DFT results

Li2IrSi (F-43m) / hybrid DFT (HSE06) / magnetic moment: 0.00 Bohr magnetons per atom